Simulation summary

c-Si, Se–Pt complex (Se_Si–Pt_Si), N↑ − N↓ equivalent to 0 μB at q = +2 and 1 μB at q = +1 / r²SCAN (remark: from an extrapolated curve; such barriers missed their lab check, and real ones can be far lower) / classical activation energy for electron capture at charge +2, from the CC diagram 2.06 eV
4H-SiC (P63mc), Ge on Si's site next to a vacancy of Si, on the quasi-cubic site of Si and the quasi-cubic site of Si, net spin 2 μB at charge -2 and 1 μB at charge -3 / HSE (remark: the spin is unsure; the pair isn't bound at some charges; the carrier changes its orbital on the way; from an extrapolated curve; such barriers missed their lab check, and real ones can be far lower) / classical activation energy for electron capture at charge -2, from the CC diagram 0.01 eV
baddeleyite-type HfO₂, vacancy–Al complex (V_O–Al_Hf), at the O site with 3 Hf neighbors (average distance 2.08 Å), spin moment 1 μB in the 0 charge state and 0 μB in the -1 charge state, with the -1 charge state in a metastable structure / r²SCAN (remark: such barriers missed their lab check, and real ones can be far lower) / classical activation energy for electron capture at charge 0, from the CC diagram 0.04 eV / Marcus barrier height for electron trapping at the defect with charge 0 0.05 eV